Compound	Symmetry	System	Theory	Remark	Result
AuRbF₄	P4/mmm	pressure: 10 GPa	r2SCAN	doubtful	min. Au–1NN distance 1.952 Å
Mo4Au3O12	Im-3	-	r2SCAN	doubtful	min. Au–1NN distance 2.295 Å; distance from gold to the furthest atom in its first coordination sphere 2.295 Å